{"formula": "KNa3WO5", "sg": "C2/m", "xc": "PBE", "formation energy [eV per atom]": -1.99}
{"formula": "FeSnF6", "sg": "P-1", "xc": "r2SCAN+U", "density [g/cm³]": 4.36, "energy above competing phases [meV/atom]": -47}